First-principles data

Zr4Al3 in #191, O(i)
functional: DFT (PBEsol)
remark: not checked against measurements
formation energy above that of the most favorable O site, at the Zr-rich extreme where the formation energy of a native defect falls to zero: 0.00 eV
formation energy above that of the most favorable O site, at the Al-rich extreme where the formation energy of a native defect falls to zero: 0.00 eV
formation energy relative to the most stable O site, at the midpoint of the chemical potential range: 0.00 eV

aqueous conversion of [FeF3(OH)(H2O)2]⁻ (octahedral, sextet) to [FeF3(OH)]⁻ (tetrahedral, sextet), atom balance closed with H2O(liq)
functional: ωB97M-V/SMD//B3LYP-D4 with 12 explicit outer waters and a learned potential's vibrations
remark: not checked against measurements; unsure by about 10 kJ/mol
Gibbs energy change under standard-state conditions at 25 °C: 34.0 kJ mol⁻¹

polar orthorhombic (Pca21) ZrO2, (001) thin film, -1% biaxial misfit strain, collective polarization reversal with O²⁻ moving across the cation layers, via space group Pbcm
functional: r2SCAN+rVV10
mean displacement of the anion sublattice relative to the cation sublattice: 0.685 Å
effective charge of an anion over its travel: -1.99 e

t-Hf0.5Zr0.5O2:Mg (P42/nmc) with 9.38% Mg on the cation sublattice and 4.69% charge-compensating V_O on the O sublattice, zero external stress, random alloy modelled by one Zr15Hf14Mg3O61 SQS
functional: DFT (PBEsol)
remark: not checked against measurements
tr(ε_∞)/3: 5.15

the reaction Zn(C2H5)2F* + MoOF3* → MoO(C2H5)F3* + Zn(C2H5)F* on Mo(110)
functional: harmonic transition-state theory on rev-vdW-DF2
remark: this method missed its lab check on barriers; a bond is so stretched that an adsorbate may be little more than its pieces; the barrier may be far too high, as the path may not begin at the reactant's lowest pose; only an estimate, as no saddle converged
log10(k_f/s⁻¹) at 200 °C, per site at unit coverages: -1.5
log10(k_f/s⁻¹) at 300 °C, per site at unit coverages: 1.0
log10(k_f/s⁻¹) at 400 °C, per site at unit coverages: 2.7

amorphous Al2O3 with 7.2 OH per nm², carrying the product of O-H* + WCl5 → O-WCl4* + HCl, reaction WCl4* + H2 → WHCl3* + HCl, 1.11 nm² cell, gas at 10 Pa
functional: transition-state theory on HSE06-D3(BJ)//r2SCAN+rVV10
remark: not checked against measurements; one patch of a glass that a learned potential made; the precursor's own reaction is doubtful; the slab has a lower form
Arrhenius parameter E_a for the rate constant from the adsorbed state at 250 °C: 0.97 eV
log10 k_fwd (k_fwd in s⁻¹, adsorbed reactant) at 250 °C: 2.4
decadic logarithm of the reverse reaction rate constant, k in s⁻¹, at 250 °C: 6.6
Arrhenius-form activation energy for release of the gaseous product from the surface at 250 °C: 0.44 eV
log10 of the desorption rate constant of the gaseous product in s⁻¹ at 250 °C: 10.9
log10 of the reactive sticking coefficient at 250 °C: -12.7

interstitial H in amorphous In-Ga-Zn oxide (In:Ga:Zn = 1:1:2), 162-atom sample no. 3, Fermi level at the conduction band minimum, against ½H2
functional: HSE06 hybrid DFT
remark: a learned potential made the glass; the activation energy is too high, to judge by measurements
ΔE_f(min) + ΔE_m(long-range) for charge state +1: 0.14 eV

vacant N site close to the coherent, pseudomorphic Al0.5Ga0.5N/GaN(0001) interface, 1.0 Å into Al0.5Ga0.5N from interface 1, the Ga-polarity (0001) surface of GaN adjoining Al0.5Ga0.5N, 1 Al + 3 Ga first neighbours
functional: HISS
remark: one site in one model; the same calculation in HSE06 missed its lab check
effective Hubbard correlation energy U of the defect at charge +2: -0.04 eV
effective Hubbard correlation energy U of the defect at charge +1: 2.78 eV
effective Hubbard correlation energy U of the defect at charge 0: 0.17 eV